Calculated properties

We ran hybrid DFT (HSE06) on an aluminum-on-cobalt substitution (Al_Co) in NiCoZr2 (P2_1/m, no. 11) (12.5% Al) and found that its density of states within about 0.4 eV of the Fermi level is 0.546 states/eV per atom.
We ran OFR2 on CoRu3Ca2B4 (P-4m2, no. 115) and found that its density of states within about 0.4 eV of the Fermi level is 0.445 states/eV per atom.
When a neutral titanium vacancy (V_Ti) in Al5Rh4Ti (P4/mmm, no. 123) (40-atom cell) is calculated with OFR2, the density of states within about 0.4 eV of the Fermi level is 0.395 states/eV per atom.
We ran DFT (PBEsol) on Mo8SrC9 (R3m, no. 160) (far pair) and found that its density of states within about 0.4 eV of the Fermi level is 0.474 states/eV per atom.
We ran BEEF-vdW on L12 TiPt3 (Pm-3m) and found that its density of states within about 0.4 eV of the Fermi level is 0.857 states/eV per atom.
When a neutral hafnium-on-gallium antisite defect (Hf_Ga) in ordered Hf2In0.5Ga0.5 (P4/mcc, no. 124) (24-atom cell) is calculated with optB88-vdW, the density of states within about 0.4 eV of the Fermi level is 0.850 states/eV per atom.
We ran DFT (r2SCAN) on an indium-on-magnesium substitution (In_Mg) (14-fold site) in AlPdMg5 (P4/mmm, no. 123) (1 in 20) and found that its density of states within about 0.4 eV of the Fermi level is 0.324 states/eV per atom.
We ran DFT (r2SCAN) on a neutral Hf-on-Ti antisite (next to 4 C and 2 N) in HfTi3C2N2 (P4/mmm) (32-atom cell) and found that its density of states within about 0.4 eV of the Fermi level is 0.289 states/eV per atom.
We ran OFR2 on a neutral magnesium-on-indium antisite defect (Mg_In) in InCu2Mg (P6_3/mmc, no. 194) (32-atom cell) and found that its density of states within about 0.4 eV of the Fermi level is 0.308 states/eV per atom.
When a neutral bismuth vacancy (V_Bi) (next to 2 Bi, 1 Sb and 3 Sn) in Sn3SbBi3 (P-1, no. 2) (28-atom cell) is calculated with hybrid DFT (HSE06), the density of states within about 0.4 eV of the Fermi level is 0.487 states/eV per atom.
We ran DFT (r2SCAN) on a sulfur-on-oxygen substitution (S_O) (3-fold site) in Ni5O8 (R-3m, no. 166) (1 in 16) and found that its density of states within about 0.4 eV of the Fermi level is 0.351 states/eV per atom, its spin polarisation near the Fermi level is 7.59 %, its net spin moment of the cell is 7.541 μB and its largest spin moment on one atom is 1.685 μB.
When a cobalt-on-nickel substitution (Co_Ni) in Ni6Pd2PtCa3 (C2/m, no. 12) (1 in 18) is calculated with hybrid DFT (HSE06), the density of states within about 0.4 eV of the Fermi level is 0.270 states/eV per atom, the spin polarisation near the Fermi level is -20.81 %, the net spin moment of the cell is 11.35 μB and the largest spin moment on one atom is 2.160 μB.